Simulation summary

At the HSE06 on r²SCAN geometries level, an O atom (bonded to 2 Ga and 1 Zn; 3.26 Å from the defect) at interstitial H (charge +1; as a hydroxyl; nearest metals In at 2.6 Å, In at 2.6 Å, In at 2.8 Å, Ga at 3.3 Å and In at 3.3 Å) in amorphous InGaZnO4 (remark: such values missed their lab check; a learned potential made the glass) shows a ¹⁷O NMR quadrupolar coupling parameter C_Q of 6.17 MHz.

According to HSE06 on r²SCAN geometries, an O atom (bonded to 2 In and 1 Zn at 1.91 to 2.11 Å) in amorphous In-Ga-Zn-O (In:Ga:Zn = 3:1:1) (defect-free, quenched sample 1) (remark: such values missed their lab check; a learned potential made the glass) has a ¹⁷O NMR quadrupolar coupling parameter C_Q of 5.23 MHz.